Calculated properties

Calculations on Ni2AuIn (P4/mmm, tetragonal) with PET-OMat-S (machine-learned potential) yield a heat of formation of -0.11 eV per atom. With r2SCAN, we obtain for K2TeBr4I2 (I4/m, tetragonal) a heat of formation of -1.19 eV per atom. With PET-OMAD-S (machine-learned potential), we obtain for Y2InGa (Amm2, orthorhombic) a heat of formation of -0.59 eV per atom. With PET-OMat-S (machine-learned potential), we obtain for In2Al2As3Bi (Pmm2, orthorhombic) a heat of formation of -0.21 eV per atom. With MS-B86bl, we obtain for RbKS (P42/mmc) a heat of formation of -1.03 eV per atom. Calculations on Sr2PdCu (R3m, rhombohedral) with SCAN+rVV10 yield a heat of formation of -0.36 eV per atom. With PET-OMat-S (machine-learned potential), we obtain for YPd5Te (P4/mmm, tetragonal) a heat of formation of -0.64 eV per atom. Calculations on La2CaAl (P4/mmm) with r2SCAN yield a heat of formation of -0.15 eV per atom. Calculations on RuRh3 (Pmmm, orthorhombic) with vdW-DF2 yield a heat of formation of 0.02 eV per atom. With OFR2, we obtain for Ba2InAsO6 (Fm-3m, cubic) a heat of formation of -2.17 eV per atom. With HSE06, we obtain for MgSbS2Br (C2/m, monoclinic) a heat of formation of -0.98 eV per atom. Calculations on Ti3CuRh2 (P4/mmm, tetragonal) with PBEsol yield a heat of formation of -0.53 eV per atom. With r2SCAN, we obtain for Mg3Zn2S4Te (P1) a heat of formation of -1.25 eV per atom. Calculations on Ba3Ca2Bi2O2 (P-4m2) with r2SCAN yield a heat of formation of -1.83 eV per atom. With r2SCAN, we obtain for AgIn3P2Se2 (P-4m2, tetragonal) a heat of formation of -0.45 eV per atom. Calculations on Mg3Sc4Ti (P4/mmm, tetragonal) with HSE06 (remark: doubtful: it includes the strain energy of another functional's geometry) yield a heat of formation of -0.01 eV per atom.